Computed values

Task: estimate the HSE06 result for an O vacancy in the interfacial region of orthorhombic HfO2(100) on amorphous SiO2 (1.9 Å into the amorphous SiO2 from interface 1, total charge 0, reaction: Si-Si + H2 → Si-H + H-Si) (remark: one path at one site in one model; may include a change elsewhere in the stack; the products have a lower arrangement; not checked against measurements).
Answer: ΔEFS vs. neutral site + H2(g) 0.60 eV

Task: estimate the RPBE ΔSCF on r2SCAN+rVV10 geometries result for a surface Cu atom (bonded to 8 Cu, and to Cl and W of the adsorbate; 0.1 Å above the adsorbate-free surface's top heavy atom; one of 2 alike) beside the adsorbed product of the step WCl5 → WCl4* + Cl* on bare (100)-oriented copper surface (at a coverage of 0.99/nm²) (remark: its lab check passed, but had no case like this; may be in another magnetic state; the product may have lower forms).
Answer: EB(Cu 2p3/2) (EF = 0, calibrated to one experimental line) 932.33 eV and Cu 2p3/2 binding energy shift relative to the substrate peak -0.48 eV

Q: What does HSE06 give for the Ru_Ti defect in rutile (titanium dioxide) (charge 0, spin 1, about D2h symmetry, nucleus: Ti with 6 O at 1.91 to 1.99 Å, 3.59 Å from the atom with the most spin, mean of 4 alike)?
A: The net unpaired spin inside the atomic Voronoi polyhedron is 0.009 electrons, the Np↑ − Np↓ in the atom's PAW sphere is 0.001 electrons and the atomic d spin population ρd (PAW sphere) is 0.008 electrons.

Q: What does GGA-PBEsol give for the band of the Si-H stretch of SiH bonded to two Ge and Si (one mode per cell) at the reacting site after the step SiH3CH3(g) → SiH2CH3* + H* (at the two atoms of one dimer (bare Si and bare Si)) on clean Si0.5Ge0.5(001)-2×1 (lateral cell size 2.5 nm²) (remark: not checked against measurements; the product may have lower forms; rough, from few k-points)?
A: The IR intensity per cell summed over both in-plane directions is 13 km/mol.

Q: What does r2SCAN on HSE06 geometries give for the (Y_Hf–F_O) defect complex in polar orthorhombic hafnium oxide (Pca21, orthorhombic) (charge +1, spin 1/2, on the O site with 3 Hf at a mean 2.10 Å, about C1 symmetry, nucleus: Hf with 7 O at 2.09 to 2.23 Å, 2.12 Å from the atom with the most spin) (remark: the electron may be partly the host's own; the isotropic part lacks core polarization)?
A: The A_iso(¹⁷⁷Hf) is -17.9 MHz and the dipolar ¹⁷⁷Hf hyperfine coupling constant T (A∥ = a_iso + 2T) is -0.57 MHz.

Q: What does r2SCAN with a full core hole give for an O atom (of a hydroxyl; neighbours Ga at 1.85 Å (which has 4 O), Ga at 1.87 Å (4 O); H at 1.053 Å; 1.05 Å from the defect) at interstitial H (charge +1; as a hydroxyl; nearest metals Ga at 2.2 Å, Ga at 2.4 Å, Ga at 2.6 Å, Ga at 3.1 Å and Zn at 3.3 Å) in amorphous Ga-Zn oxide (Ga:Zn = 2:1) (remark: such values missed their lab check; a learned potential made the glass)?
A: The O K-edge absorption onset shift relative to the same atom without the defect is 2.15 eV and the E_centroid(with defect) − E_centroid(without defect) for the same atom's O K-edge absorption is 1.32 eV.

Task: estimate the r²SCAN result for an O atom (bonded to 4 In; 2.70 Å from the defect) at an O vacancy with one H 2.6 Å away (charge -1; as H on metal; the missing O was bonded to 4 In; the metals nearest to the vacant site are In at 1.8 Å, In at 2.1 Å, In at 2.3 Å, In at 3.0 Å and In at 3.9 Å) in amorphous In2O3 (remark: such values missed their lab check; a learned potential made the glass; it may ionize in a larger cell; metals trap two of the electrons, and in HSE06 such forms are almost never as stable as charge +1; the sign means little, as η is near 1).
Answer: ¹⁷O NMR quadrupolar coupling parameter C_Q 2.74 MHz and asymmetry parameter of the nuclear quadrupole interaction 0.97

Q: What does HSE06 give for a single arsenic vacancy near the interface of fully strained In0.5Ga0.5As on (001)-oriented InP (In0.5Ga0.5As side of interface 2, d = 9.6 Å, NN = 2 Ga + 2 In) (remark: one site in one model; this method missed its lab check)?
A: The Fermi contact coupling of 115In at the atom carrying the most spin, charge state +2 is 411.1 MHz.